Calculated properties

Task: estimate the r2SCAN on r2SCAN+rVV10 geometries result for a C atom (bonded to 3 H and S) of intact adsorbed MeSH on fluorinated (1̄11) face of monoclinic-phase HfO₂ carrying 18.3 fluorine atoms per square nanometer (coverage 0.76 per nm²) (remark: the surface is metastable, as it has a lower form; a bond of the surface opens).
Answer: ground-state Bader charge of C -0.11 e, q_Bader(C) with the core hole (hole charge included) -1.12 e and Bader electrons gained by the adsorbate upon core-hole creation (overestimates the charge transfer) 0.12

Task: estimate the HISS result for an H interstitial near the interface of pseudomorphic Al₀.₅Ga₀.₅N with GaN(0001) (2.7 Å into the GaN from interface 1, the Ga face, (0001), of GaN against Al0.5Ga0.5N, bonded to 1 N at charge +1, bonded to 3 Ga at charge -1) (remark: one site in one model; one charge is only metastable; the same calculation in HSE06 missed its lab check).
Answer: +1/0 CTL relative to the GaN VBM 4.29 eV

Task: estimate the r²SCAN result for a vanadium-on-Al substitution in corundum (aluminium oxide) (in its lowest form at each charge) (remark: the supercell may bias an open shell's anisotropy; not checked against measurements).
Answer: lowest principal value of the defect elastic dipole, q = +1, Fermi energy at the valence-band maximum (expansion positive) 0.8 eV, P_2 (principal elastic dipole components ordered P_1 ≤ P_2 ≤ P_3, positive = expansive), q = +1, E_F = E_VBM 3.7 eV and largest elastic dipole eigenvalue at charge +1, Fermi energy at the valence-band maximum (positive if the lattice expands) 10.7 eV

Task: estimate the DD-PBE0 on HSE06 geometries result for a Co-on-Hf substitution in HZO (HfZrO₄) (space group Pc, No. 7) (polar orthorhombic phase, Hf and Zr in alternate (001) planes, charge 0, spin 5/2, about C1 symmetry, nucleus: Zr with 7 O at 2.05 to 2.29 Å, 3.65 Å from the atom with the most spin) (remark: hardly checked against measurements for such a metal; a lower, rearranged state exists; the isotropic part is numerically unsure by about 3 MHz; the isotropic part lacks core polarization).
Answer: isotropic hyperfine parameter a for zirconium-91 -2.33 MHz

Task: estimate the G0W0@ωB97X-D3(BJ)//ωB97X-D3(BJ) result for gaseous Ir(acac)(CO)2 (name: (acetylacetonato)dicarbonyliridium) (remark: not checked against measurements).
Answer: binding energy of the occupied level numbered 13 from the HOMO, degenerate sets counted once 14.9 eV, binding energy of the occupied level numbered 14 from the HOMO, degenerate sets counted once 15.3 eV, binding energy of the occupied level numbered 15 from the HOMO, degenerate sets counted once 15.4 eV, binding energy of the occupied level numbered 16 from the HOMO, degenerate sets counted once 15.6 eV, binding energy of the occupied level numbered 17 from the HOMO, degenerate sets counted once 15.7 eV and binding energy of the occupied level numbered 18 from the HOMO, degenerate sets counted once 15.9 eV

Q: What does RPBE ΔSCF on r2SCAN+rVV10 geometries give for a C atom (in C14H17Ru; bonded to C and Ru, and to 3 Ir of the surface) of reacted Ru(EtCp)2 (split into C14H17Ru (on Ir) and H (on Ir)) on clean Ir(111) (coverage 0.98 per nm²) (remark: not checked against measurements; other products may be lower)?
A: The core-level C 1s binding-energy shift (relative to C bonded to H, 2 C and Ru in gaseous Ru(EtCp)2, the higher in binding energy of 2 such, after adding the adsorbate-free surface's work function) is -0.21 eV.

Q: What does PBEsol with a finer k-mesh on r2SCAN+rVV10 geometries give for a wurtzite AlN(0001) thin-film capacitor with its top and bottom Al(111) electrodes shorted together (8 cation planes thick, fcc Al strained to fit the film, abrupt single-domain model, polarized from bottom to top, with one N vacancy in the outermost layer at the bottom interface, one per 58 Å², neutral cell) (remark: not checked against measurements; an electrode reconstructed)?
A: The vacancy formation energy E_f (N₂ reference at 0 K, no correction) is 3.58 eV.

Q: What does r2SCAN+rVV10 give for Pca2₁ ZrO₂:C (3.12% anion-site substitution, 3.12% of O sites vacant for charge compensation) (stress-free, Zr32C2O60 cell, uniform polarization reversal with the polar and spacer layers swapping roles) (remark: this method missed its lab check; real films switch at far lower fields)?
A: The ideal coercive field from the steepest point of the switching energy profile, forward is 7.6 MV/cm and the backward-switching intrinsic E_c, from the steepest gradient of the energy–polarization path is 2.4 MV/cm.

Q: What does r²SCAN give for interstitial I in intermetallic Ni₂Al₃ (space group P3̄m1, No. 164) (another low site, I takes a site of Al and pushes that atom out, I next to 5 Ni and 6 Al, host Al displaced off the lattice sites, 0.28 Å from the nearest ideal Al site)?
A: The q_Bader(I) is -0.50 e and the iodine atomic volume V from Bader partitioning is 23.7 Å^3.

Q: What does PBEsol give for the band of the twist of NH2 bonded to two Mo (mixed with the wag of NH2 bonded to two Mo; the higher in wavenumber of 2 such; one mode per cell) at the reacting site after the step N2H4 → NH2* + NH2* (N2H4 dissociates at its N-N bond) on clean Mo(110) (1.1 nm² cell) (remark: such values missed their lab check in r2SCAN+rVV10; the product may have lower forms)?
A: The harmonic frequency is 664 cm-1.

Task: estimate the r2SCAN ΔSCF on HSE06 geometries result for an O atom (bonded to 3 Al at 1.78 to 1.94 Å; 2.2 Å from the defect's centre; 5.3 Å into the amorphous Al2O3 from the other interface) at an O vacancy (charge +2; 5.2 Å into the amorphous Al2O3 from the interface) in a stack of bilayer of a-Al₂O₃ on top of a-In₃GaZn₂O₈ (remark: atoms' shifts narrowly missed their lab check; one small model of the interface; includes a wider rearrangement of the stack).
Answer: change in the same atom's O 1s binding energy on introducing the defect 1.09 eV

Task: estimate the r2SCAN+rVV10//rev-vdW-DF2 result for HCO adsorbed on Ru(0001) precovered with 3.1 Me-amd per nm² (1.59 nm² cell, Me-amd: N,N'-dimethylacetamidinate) (remark: the same calculation in rev-vdW-DF2 missed its lab check on clean surfaces; an adsorbed state may be short-lived; the clean surface's cell may differ in width).
Answer: change in E_ads with respect to the pristine surface (positive = less strongly bound) 0.15 eV

Q: What does DD-r2SCAN + one-dimensional multiphonon theory with HSE06 coupling give for Pt at a substitutional site complexed with interstitial C in diamond cubic silicon (space group Fd3̄m, No. 227) (net spin 0 μB at charge 0 and 1 μB at charge -1, in a metastable form at charge 0) (remark: the same atoms are lower as another defect; a lower electronic state was found; the carrier changes its orbital on the way; from an extrapolated curve; near or past the s-wave limit, so it only shows fast capture; such values missed their lab check badly, and real capture can be far faster)?
A: The hole capture cross-section σ_p at 300 K via direct multiphonon emission, defect charge q = -1 before capture is 3.3e-13 cm².

Q: What does r2SCAN with half a core hole give for an O atom (neighbours Ga at 1.90 Å (which has 4 O), Zn at 1.96 Å (4 O), In at 2.13 Å (5 O), Zn at 2.14 Å (4 O); 2.1 Å from the defect) at an O vacancy (charge +2; the missing O was bonded to 1 Ga and 2 Zn; nearest metals Zn at 2.0 Å, Ga at 2.1 Å, Zn at 2.3 Å, In at 3.5 Å and Ga at 3.6 Å) in amorphous In-Ga-Zn oxide (In:Ga:Zn = 4:2:3) (remark: such values missed their lab check; a learned potential made the glass)?
A: The ΔE_onset (O K-edge XAS, relative to the same atom without the defect) is 0.92 eV and the E_centroid(with defect) − E_centroid(without defect) for the same atom's O K-edge absorption is -0.33 eV.

Q: What does ωB97X-D3(BJ) give for gaseous ScH(NEtMe)2 (name: bis(ethylmethylamido)hydridoscandium)?
A: The distance from central Sc to ligand H is 1.868 Å, the distance from central Sc to ligand N is 1.981 Å, the H–Sc–N valence angle is 117 deg and the N–Sc–N angle is 125 deg.

Task: estimate the RPBE//rev-vdW-DF2 result for adsorbed (CH₃)₃CN on the Al-terminated (110) surface of Al₃Ta at a preadsorbed Al coverage of 17.2 atoms nm⁻² (1.4 nm² cell) (remark: the same calculation in rev-vdW-DF2 missed its lab check on clean surfaces).
Answer: E_form (ref. CH₄(g), NH₃(g), H₂(g)) 2.99 eV and change in E_ads with respect to the pristine surface (positive = less strongly bound) -0.35 eV

Q: What does r2SCAN+rVV10 give for a single Pt adatom on 3% biaxially tensile-strained Cu(110) (remark: the adatom is metastable, as it's lower once it enters or rearranges the surface)?
A: The exchange-reaction energy with a surface atom is -0.378 eV.

Task: estimate the r2SCAN+rVV10 result for a free-standing (-111) film of 6 cation layers cut from monoclinic (P21/c) Hf0.5Zr0.5O2 (Hf and Zr in alternate planes, bare, doped with 1 Be for Hf and 1 O vacancy per 44 Å² cell, dopants in the outermost cation layer) (remark: not checked against measurements; the k-mesh can miss a band edge).
Answer: ionization energy of the surface near the dopants 7.03 eV, ionization energy at the surface far from the dopants 6.77 eV, EA (surface nearest the dopants) 3.14 eV, E_vac − E_CBM at the far surface 2.88 eV and theoretical band gap E_g (counting any surface states) 3.89 eV

Task: estimate the PBEsol result for Al substituting Si at the Σ3 (111)[11̄0] symmetric tilt GB in Fm3̄m fluorite NiSi₂ (one solute atom per 0.88 nm²) (remark: not checked against measurements).
Answer: Rice-Wang change in work of separation per solute atom, solute at its most stable site on either fracture surface (negative if embrittling) -0.49 eV

Task: estimate the ωB97X-D3(BJ) result for the activated complex in the gas-phase protolytic reaction between MoO₂Cl₂ and CH₃CH₂OH that yields MoO₂(CH₃CH₂O)Cl and HCl (singlet path).
Answer: length of the Mo-Cl bond being cleaved 2.77 Å, breaking-bond Mo-Cl MBO 0.43, length of the H-O bond being cleaved 1.30 Å, breaking-bond H-O MBO 0.30, interatomic distance R(Mo-O) of the incipient bond 1.97 Å and MBO of the forming Mo–O bond 0.65

Task: estimate the r2SCAN+rVV10 result for the etch step *Ti + *OH + HBr(g) → *Ti-Br + H2O(g) (HBr turning OH into H2O; once the site has reacted with 1 HBr) on unmodified anatase TiO₂(001) (1.28 nm² cell) (remark: the surface is metastable, as it has a lower form).
Answer: zero-point contribution to the reaction energy with reactants and products both at infinite separation 0.08 eV

Task: estimate the r2SCAN ΔSCF result for a Ga vacancy in zinc-blende gallium antimonide (space group F4̄3m, No. 216) (charge -3, atom: Ga with 4 Sb at 2.63 to 2.68 Å, 4.2 Å from the defect) (remark: such values missed their lab check, which had only other elements; one k-point can split like atoms by about 0.3 eV).
Answer: Ga 2p core-level shift (CLS) referenced to the ideal bulk crystal -0.68 eV, Ga 2p BE shift due to initial-state effects, relative to the perfect lattice -0.67 eV and final-state term of the Ga 2p CLS (referenced to the defect-free bulk) -0.01 eV

Q: What does r2SCAN+rVV10 give for a regular Ge-Ge bond near the Ge(001)/GeO₂ interface (nitrided GeO₂) (1.1 Å into the Ge from interface 2, total charge 0, reaction: among the atoms of Ge-Ge + NH3, a step that breaks Ge-N, Ge-Ge and N-H and forms Ge-H, Ge-H, Ge-O and Ge-N) (remark: one path at one site in one model; an end point may not be fully relaxed; the path dips below its start; not checked against measurements)?
A: The reaction energy, ΔE is 0.74 eV.

Q: What does r2SCAN+rVV10 give for Be:HfO₂ in the non-polar Pbcn phase, with Be on 3.12% of cation sites and compensating V_O on 1.56% of O sites (clamped to the polar phase's (001) plane at 0% biaxial strain, in its own lowest orientation, one quasi-random Hf31BeO63 cell) (remark: not checked against measurements)?
A: The theoretical band gap E_g (counting any defect levels) is 4.56 eV.

Task: estimate the r2SCAN+rVV10 on rev-vdW-DF2 geometries result for an ordered monolayer of the thiol C8H18S (R-SH → RS* + ½ H2, R = octyl) on bare θ-TaN(0001), ending in Ta (4.48 molecules per nm², 1 per cell) (remark: not checked against measurements).
Answer: work function of the surface without the monolayer 5.25 eV

Q: What does r2SCAN molecular dynamics give for one impact of a neutral 75 eV Ar atom on clean W(110) (incident along the normal, aimed at a point 0.1 Å from the middle of the widest gap between the top atoms, on a line that passes 1.57 Å from W at the top and 1.73 Å from W at the top, slab at 0 K) (remark: one trajectory, not a mean)?
A: The kinetic energy E_k of Ar after scattering from the surface is 4.51 eV, the fraction of incident energy retained by the reflected Ar is 6.0 %, the exit angle of the scattered Ar from the surface normal is 18 deg and the angle through which the reflected Ar projectile is deflected from its original direction is 162 deg.

Q: What does r2SCAN on HSE06 geometries give for a Fe-on-Ga substitution complexed with interstitial H in monoclinic gallia (charge 0, spin 2, on the Ga site with 6 O at a mean 2.00 Å, about C1 symmetry, nucleus: O with 2 Ga at 1.81 to 1.82 Å and 1 Fe at 1.99 Å, 1.99 Å from the atom with the most spin) (remark: in a test radical the isotropic part was over 25% off the all-electron value)?
A: The ¹⁷O A_iso is -15.5 MHz and the ¹⁷O dipolar hyperfine coupling T (A∥ = a_iso + 2T) is -1.10 MHz.

Q: What does HSE06-D3(BJ)//r2SCAN+rVV10 give for the reaction Ga(CH3)2* + H* → GaCH3* + CH4(g) (elimination from an adsorbed fragment; the group's CH3 leaves with the other site's H) at two bonded surface atoms (Ge-Ga(CH3)2 and Ge-H) on otherwise H-covered Si(110) (1.25 nm² cell) (remark: its k-points omit Γ, so the gap may be too wide)?
A: The slab ε_LUMO referenced to the vacuum level (after the step, any evolved gas removed) is -2.72 eV.

Task: estimate the r2SCAN-D4//ωB97X-D3(BJ) result for the product complex of the gas-phase ligand exchange Nb(C2H5)F4 + Zn(C2H5)2 → Nb(C2H5)2F3 + Zn(C2H5)F (singlet) (remark: not checked against measurements).
Answer: ΔH(298 K) relative to separated reactants -35.5 kJ mol⁻¹

Task: estimate the RPBE on r2SCAN geometries result for Pt on N's site in VN (space group P-6m2) (rich limits set by the pure elements or spontaneous vacancies, ignoring other compounds) (remark: not checked against measurements; may not be converged with the cell's size).
Answer: defect formation energy of dissolved Pt, V-rich chemical potentials, bulk Pt reference 6.89 eV and defect formation energy of dissolved Pt, N-rich chemical potentials, bulk Pt reference 8.84 eV

Q: What does RPBE on rescaled r2SCAN geometries give for a freestanding 0.48-nm-diameter nanowire oriented along the [110] direction of intermetallic Al₃Hf (space group I4/mmm, No. 139) (D022 structure, 6 atoms per repeat, as Al4Hf2, 300 K, current along the wire) (remark: not checked against measurements; partly reconstructed from the ideal cut)?
A: The ballistic conductance is 1.50 G₀, the ballistic electrical conductance divided by cross-section area is 0.615 ×10¹⁵ S/m², the ballistic conductance per unit area relative to bulk is 1.35, the fraction of bulk conductivity at the same constant scattering time is 0.801 and the majority-spin fraction of the ballistic conductance is 34 %.

Q: What does r²SCAN give for a Ga atom (neighbours O at 1.83, 1.83 and 1.85 Å; H at 1.61 Å; nearest metal Zn at 2.89 Å; 1.61 Å from the defect) at an O vacancy holding two H (charge +2; as one H on metal and a hydroxyl; the missing O was bonded to 1 Ga and 3 Zn; nearest metals Ga at 1.8 Å, Zn at 1.9 Å, Zn at 2.5 Å, Ga at 3.2 Å and Zn at 3.2 Å) in amorphous Ga-Zn oxide (Ga:Zn = 1:5) (remark: such values missed their lab check; a learned potential made the glass; the sign means little, as η is near 1)?
A: The gallium-71 quadrupolar coupling C_Q is 13.5 MHz and the asymmetry parameter of the nuclear quadrupole interaction is 0.88.